DFT results

According to r²SCAN, Ru4GaGe3 (Im-3m) has a net magnetization of 0.0 Bohr magnetons per atom.
According to r²SCAN, AcAu (Cmcm) has a volume of 31 Å3/atom.
At the r²SCAN+rVV10 level, a (130)-oriented AgHBrF surface (Cmc2₁) shows an E_surf of 0.2 J/m2.
According to HSE06, Y₁₁PaTa₃MoO₂₈ (P2) has a computed Eg of 2.3 eV.
According to r²SCAN, Sr₃La₂Pb₃ (P6₃/mcm) has an E_form of -0.7 eV atom⁻¹.
According to r²SCAN, a (010)-oriented LiScHf₄Zr₁₅O₃₉ surface (P1) (remark: may be polar) has an E_surf of 1.3 J/m2.
According to r²SCAN, Ti₅Fe₄In₂ (Cmmm) has an E_form of -0.2 eV atom⁻¹.
According to HSE06, RbCu₂PaS₄ (C2/m) has a computed Eg (direct) of 2.25 eV, a computed band gap including spin-orbit coupling of 1.88 eV, a density of 4.82 g/cm^3 and a formation energy ΔEcp relative to the most competing phases of -82 meV per atom.
In the lab, B2O3 (amorphous, vitreous) shows a density of 1.81 g/cm³. In the lab, B2O3 (phase not stated) shows a cohesive energy of 6.4943 eV per atom (single crystal, 0 K). According to r²SCAN, B₂O₃ (I4/mcm) has a density of 2.13 g/cm^3, a formation energy ΔEcp relative to the most competing phases of 70 meV per atom and a cohesive energy of 6.65 eV atom⁻¹.
At the r²SCAN level, a (102̄)-oriented Pt₉Al surface (P1̄) (remark: on (10−2), with the saddle 0.31 eV below the gas) shows a kinetic barrier to dissociative adsorption of H₂O gas with the r2SCAN meta-GGA of 0.00 eV.
At the r²SCAN level, a (001)-oriented La₅YIr₃ surface (Cm) shows an E_surf of 0.3 J/m2.
According to r²SCAN, VW4Ge3 (I4/mcm) has a computed Eg of 0.0 eV.